DFT results

Compound  Case  Functional  Remark  Dissociation energy at 0 K [eV]
gas-phase dissociation Fe(C4H6)⁺ → Fe + 1,3-C4H6⁺  ligand: butadiene  ωB97M-V//ωB97X-D3(BJ)  not checked against measurements; unsure, as CCSD(T) disagrees  3.25
gas-phase dissociation MoCl4(PMe3)⁺ → MoCl4⁺ + PMe3  -  ωB97M-V//ωB97X-D3(BJ)  not checked against measurements  2.24
gas-phase fragmentation [CoClBr2]⁺ (rearranged structure) → Br⁺ + CoClBr  -  ωB97M-V//ωB97X-D3(BJ)  not checked against measurements; unsure, as CCSD(T) disagrees; an electronic state is unsure  3.12
gas-phase dissociation GeMe3(OiPr)⁺ → GeMe3 + OiPr⁺ (rearranged)  -  ωB97M-V//ωB97X-D3(BJ)  not checked against measurements  0.95
gas-phase fragmentation of the SiH2Br2⁻ anion to SiH2Br⁻ and atomic bromine  -  ωB97M-V//ωB97X-D3(BJ)  not checked against measurements  2.50
the gas-phase dissociation GaH2(OiPr)⁺ → GaH2 + OiPr⁺ (rearranged)  -  ωB97M-V//ωB97X-D3(BJ)  not checked against measurements  0.51
FeF⁺ + F dissociation pathway of isolated FeF2⁺  -  ωB97M-V//ωB97X-D3(BJ)  not checked against measurements  2.92
gas-phase dissociation AlMe(nBu)⁺ → AlMe + nBu⁺ (rearranged)  -  ωB97M-V//ωB97X-D3(BJ)  not checked against measurements  3.03
TeHBr⁺ → Br⁺ + TeH in the gas phase  -  ωB97M-V//ωB97X-D3(BJ)  not checked against measurements  4.88
the gas-phase dissociation MeNH2⁺ → CH2NH2 + H⁺  parent molecule: methylamine  ωB97M-V//ωB97X-D3(BJ)  not checked against measurements  8.43
gas-phase dissociation AsH2(vinyl)⁺ → AsH2 + C2H3⁺  -  ωB97M-V//ωB97X-D3(BJ)  not checked against measurements  2.67
gas-phase bond cleavage in VO(NH2)2⁻ yielding V(NH2)2 + O⁻  -  ωB97M-V//ωB97X-D3(BJ)  not checked against measurements; unsure, as CCSD(T) disagrees  5.84